1. low-density amorphous InGaZnO₄ (5.24 g/cm³), O atom (bonded to 3 In and 1 Zn; 2.97 Å from the defect) at an O vacancy holding one H (charge -1; as H on metal; the missing O was bonded to 1 In, 1 Ga and 1 Zn; nearest metals In at 1.5 Å, Ga at 1.7 Å, Zn at 1.9 Å, Zn at 3.4 Å and Zn at 3.4 Å): HSE06 on r2SCAN geometries (remark: such values missed their lab check; a learned potential made the glass; metals trap two of the electrons, and in HSE06 such forms are almost never as stable as charge +1) quadrupole coupling C_Q of ¹⁷O 2.66 MHz